1. ordered Ga<sub>2</sub>S<sub>2</sub>Te<sub>0.5</sub>Se<sub>0.5</sub> (Imm2): CAM-B3LYP (remark: doubtful: it includes the strain energy of another functional's geometry) energy of mixing from Ga2S2Te and Ga2S2Se in the I41md structure 3.633 meV/atom